Q: What does vdW-DF-cx give for orthorhombic Si2Te in Cmcm?
A: The heat of formation is 0.04 eV per atom.

Task: estimate the DFT-r2SCAN result for triclinic Si7SnZr4 in P-1.
Answer: atomic volume 17.6 Å³/atom